First-principles data

I41/amd YSi2(001)/Fm-3m NbN(100)
functional: r2SCAN+rVV10
work of separation per unit area: 1.50 J/m2
closest atomic contact across the interface: 1.89 angstrom
contact potential difference Φ(film) − Φ(substrate): 1.36 eV